1. O2Ta, two-dimensional crystal: PET-OMat-S (machine-learned potential) (remark: without LO-TO splitting) highest Γ-point phonon frequency 660 cm^-1